{"compound": "Ca₅Al₂Sn₅", "space_group": "C2/m", "method": "DFT-r2SCAN", "nearest neighbours (Al–Sn) [Å]": 2.73, "nearest neighbours (Ca–Al) [Å]": 3.12, "nearest neighbours (Sn–Sn) [Å]": 3.15, "nearest neighbours (Ca–Sn) [Å]": 3.22}
{"compound": "TiIn₃", "space_group": "I4/mmm", "method": "DFT-r2SCAN", "shear modulus [GPa]": 46.8, "Young's modulus [GPa]": 118, "Poisson ratio": 0.26, "density [g/cm³]": 7.75, "hydrostatic bulk modulus [GPa]": 82.7, "universal anisotropy index": 0.42}
{"compound": "CGSe", "space_group": "P3m1", "method": "DFT-r2SCAN", "mean Bader charge (Cu) [e]": 0.42, "mean Bader charge (Ga) [e]": 1.00, "mean Bader charge (Se) [e]": -0.71}
{"compound": "Mg2RuSi", "space_group": "P63/mmc", "method": "DFT-r2SCAN", "volume [Å³/atom]": 16.8}
{"compound": "BaV2O4(SeO3)2·H2O", "space_group": "P21/c", "method": "DFT-HSE06", "computed band gap [eV]": 2.62}
{"compound": "Sc5Tl6", "space_group": "Immm", "method": "DFT-r2SCAN", "states at Fermi level with spin-orbit coupling [per eV per atom]": 0.53}
{"compound": "ScSb3S6", "space_group": "P21/m", "method": "r²SCAN+rVV10", "bulk over shear modulus": 1.87, "longitudinal sound speed [km/s]": 3.75, "transverse sound speed [km/s]": 2.09, "mean sound speed [km/s]": 2.33, "Debye temperature [K]": 243, "minimum lattice thermal conductivity [W/(m K)]": 0.54}
{"compound": "KLiIn₂O₄", "space_group": "Cmcm", "method": "DFT-r2SCAN", "hole mass (along a) [m_e]": 3.6, "hole mass (along c) [m_e]": 7.2, "hole mass (along b) [m_e]": 15}
{"compound": "high-pressure orthorhombic iron tetraphosphide", "method": "DFT-r2SCAN", "shear modulus [GPa]": 131, "Young's modulus [GPa]": 303, "Poisson ratio": 0.16, "density [g/cm³]": 4.24, "hydrostatic bulk modulus [GPa]": 146, "universal anisotropy index": 0.47, "expt.": "density 4.22 g/cm³ (orthorhombic high-pressure (p), 298 K, X-ray density)"}
{"compound": "Mg₃Mn₂Al₁₈", "space_group": "Fd3̄m", "method": "DFT-r2SCAN", "bulk modulus [GPa]": 82}
{"compound": "Cu₂HfSe₂S", "space_group": "C2/m", "method": "DFT-r2SCAN", "distance to the next valence band [eV]": 0.04}
{"compound": "SrAlSb₂", "space_group": "C2/c", "method": "r²SCAN+rVV10 shifted to the HSE06 gap", "computed onset above band gap [eV]": 0.16, "onset of direct absorption at 10 per μm [eV]": 1.82, "direct absorption at 589 nm [per μm]": 15, "efficiency of an ideal solar cell 0.5 μm thick by direct absorption [%]": 25.0}
{"compound": "silicon(IV) oxide", "space_group": "Ia3̄d", "method": "r²SCAN shifted to the HSE06 gap", "onset of direct absorption at 10 per μm [eV]": 9.44, "direct absorption at 589 nm [per μm]": 0.00, "efficiency of an ideal solar cell 0.5 μm thick by direct absorption [%]": 0.0}
{"compound": "Hf3Co4As4", "space_group": "Pm", "method": "DFT-r2SCAN", "net spin moment (with spin-orbit coupling) [μB per formula unit]": 3.46}
{"compound": "Y₃Ga₅SnO₁₄", "space_group": "P321", "method": "DFT-r2SCAN", "energy above hull [meV/atom]": 64, "cohesive energy [eV/atom]": 5.66, "density [g/cm³]": 5.63, "formation energy with spin-orbit coupling [eV/atom]": -2.631}
{"compound": "LaAuAl", "space_group": "Imm2", "method": "DFT-r2SCAN", "absorption of a small sphere in water (400 to 700 nm) [μm²/μm³]": 19, "absorption of a small sphere in water (700 to 1350 nm) [μm²/μm³]": 5.6}
{"compound": "MgCr₃Am₄O₁₂", "space_group": "P1̄", "method": "r²SCAN+U", "nearest neighbours (Cr–O) [Å]": 1.94, "nearest neighbours (Mg–O) [Å]": 2.00, "nearest neighbours (Am–O) [Å]": 2.27}
{"compound": "Li₃LaY₂Te₆", "space_group": "C2/m", "method": "r²SCAN with spin–orbit coupling", "valence spin splitting [meV]": 0.00, "valence spin splitting coefficient α [eV Å]": 0.00, "conduction spin splitting [meV]": 0.00, "conduction spin splitting coefficient α [eV Å]": 0.00}
{"compound": "Al(SeH)Se", "space_group": "Pma2", "method": "r²SCAN+rVV10", "nearest neighbours (H–Se) [Å]": 1.51, "nearest neighbours (Al–Se) [Å]": 2.36}
{"compound": "Y₄P₃Te", "space_group": "P6₃/mmc", "method": "DFT-r2SCAN", "interband ε2 (0.5 eV)": 2.4, "interband ε2 (0.75 eV)": 32, "interband ε2 (1 eV)": 15, "interband ε2 (1.25 eV)": 3.8, "interband ε2 (1.5 eV)": 1.1, "interband ε2 (2 eV)": 5.5}
{"compound": "La2RhP", "space_group": "Amm2", "method": "DFT-r2SCAN", "field gradient Vzz (Rh) [×10²¹ V/m²]": 7.18, "field gradient's asymmetry (Rh)": 0.07, "field gradient Vzz (P) [×10²¹ V/m²]": -2.31, "field gradient's asymmetry (P)": 0.15}
{"compound": "Rb₂Li₅B₇O₁₄", "space_group": "Ama2", "method": "r²SCAN with spin–orbit coupling", "valence spin splitting [meV]": 0.00, "conduction spin splitting [meV]": 0.00}
{"compound": "TbNi₄Cd", "space_group": "F4̄3m", "method": "DFT-r2SCAN", "remark": "metallic, and in good metals electrons carry most of the heat", "bulk over shear modulus": 2.17, "longitudinal sound speed [km/s]": 4.87, "transverse sound speed [km/s]": 2.60, "mean sound speed [km/s]": 2.91, "Debye temperature [K]": 358, "minimum lattice thermal conductivity [W/(m K)]": 0.96}
{"compound": "Ti4AuGeC2", "space_group": "P-6m2", "method": "DFT-r2SCAN", "unscreened plasma energy of free electrons [eV]": 3.11, "least unscreened plasma energy over polarisations [eV]": 2.70, "lowest plasmon [eV]": 15.65, "sunlight absorbed by an opaque piece [%]": 44, "daylight through a 10 nm film [%]": 24, "width of hyperbolic range [eV]": 0.00}